Si dangling bond (backed by two O and one Ge) near the interface of SiO2 on Ge(001), 1.1 Å into the amorphous SiO2 from interface 2, total charge 0, reaction: Si• + H2O → Si-OH + H by hybrid DFT (HSE06) (remark: one path at one site in one model; the bonds that change differ from those named; the released atom ends up bonded, not free; an end point may not be fully relaxed; more than one step, with one saddle converged; the path dips below its end; not checked against measurements) => reverse activation energy 0.91 eV
gaseous GeCl3(OMe), name: trichloro(methoxy)germane by ωB97M-V without VV10//ωB97X-D3(BJ) (remark: not checked against measurements) => orientationally averaged static electronic polarizability 12.8 Å3